Computed values

Co1 Fe4 Ir7 (Cmmm, no. 65) was studied in DFT-r2SCAN (remark: not the ground state), where its electronic density of states near the Fermi level (within about 0.4 eV) equals 1.002 states/eV per atom, its spin polarization near the Fermi level equals -8.50 %, its maximum spin magnetic moment on a single atom equals 3.104 μB and its ΔH_mix relative to Fe5Ir7 (Cmmm) and Co5Ir7 (Cmmm) equals 2.101 meV/atom.
Within DFT-HSE06, Nb substituting for Ta in TaW7 (P-4m2) (1 in 4) is found to have an electronic density of states near the Fermi level (within about 0.4 eV) of 0.405 states/eV per atom.
Nb(Fe)^0 in Fe2 Nb1 (Fd-3m, no. 227) (cell size N_atoms = 24) was studied in DFT-PBEsol, where its electronic density of states near the Fermi level (within about 0.4 eV) equals 1.325 states/eV per atom, its spin polarization near the Fermi level equals -5.38 %, its net spin magnetic moment per cell equals 9.998 μB and its maximum spin magnetic moment on a single atom equals 0.938 μB.
Within r²SCAN+SOC, a neutral Ta vacancy (site 1 of 3) in Hf3Ta4NbC8 (P2/m) (32-atom cell) is found to have an electronic density of states near the Fermi level (within about 0.4 eV) of 0.215 states/eV per atom.
Va(Co)^0 (12-fold site) in Co2 Ga4 Mn1 (P4/mmm, no. 123) (cell size N_atoms = 28) was studied in DFT-r2SCAN (remark: doubtful), where its electronic density of states near the Fermi level (within about 0.4 eV) equals 0.481 states/eV per atom and its maximum spin magnetic moment on a single atom equals 3.368 μB.
Within DFT-PBEsol, Cu5 Ga1 Zn2 (I4/mmm, no. 139) is found to have an electronic density of states near the Fermi level (within about 0.4 eV) of 0.277 states/eV per atom.
Ru2IrCo (P-6m2) was studied in DFT (LDA), where its electronic density of states near the Fermi level (within about 0.4 eV) equals 1.086 states/eV per atom, its spin polarization near the Fermi level equals 0.55 % and its maximum spin magnetic moment on a single atom equals 0.970 μB.
A neutral Cu interstitial in Sc5Cu2 (C2/c) (28-atom cell) was studied in DFT-PBEsol (remark: doubtful: it relaxed to a cell whose proportions differ from the given one's by over 8%), where its electronic density of states near the Fermi level (within about 0.4 eV) equals 1.052 states/eV per atom.
Within DFT-r2SCAN, Sb(P) in Ba1 Ga1 O8 P2 (P-3, no. 147) (substituted fraction x = 1/6) is found to have an electronic density of states near the Fermi level (within about 0.4 eV) of 0.682 states/eV per atom.
Within SOGGA, Ga1 Pt1 U1 (P-62m, no. 189) is found to have an electronic density of states near the Fermi level (within about 0.4 eV) of 1.739 states/eV per atom, a spin polarization near the Fermi level of 65.89 % and a maximum spin magnetic moment on a single atom of 1.854 μB.
Sn(Al) in Ta2AlC MAX phase (substituted fraction x = 1/8) was studied in r²SCAN+SOC, where its electronic density of states near the Fermi level (within about 0.4 eV) equals 0.327 states/eV per atom.
S(N) in Au1 N1 Sr6 (C2/m, no. 12) (substituted fraction x = 1/4) was studied in HISS, where its electronic density of states near the Fermi level (within about 0.4 eV) equals 0.630 states/eV per atom.
Within vdW-DF2, Sn(Al) in Al2 Ti5 Zn1 (C2/m, no. 12) (substituted fraction x = 1/8) is found to have an electronic density of states near the Fermi level (within about 0.4 eV) of 1.036 states/eV per atom.
Within DFT-PBEsol, Nb(Pt) (site 5 of 5) in Pt5 Se9 Te1 (P1, no. 1) (substituted fraction x = 1/10) is found to have an electronic density of states near the Fermi level (within about 0.4 eV) of 0.306 states/eV per atom.
Within vdW-DF-cx, Va(Ni)^0 (next to 8 Al, 2 Ni and 2 Pt) in Al5 Ni3 Pt1 Ti1 (P1, no. 1) (cell size N_atoms = 30) is found to have an electronic density of states near the Fermi level (within about 0.4 eV) of 0.494 states/eV per atom.
Within DFT-PBEsol, Sn(Bi) in Au1 Bi1 O1 S1 (Cmme, no. 67) (substituted fraction x = 1/8) is found to have an electronic density of states near the Fermi level (within about 0.4 eV) of 0.151 states/eV per atom.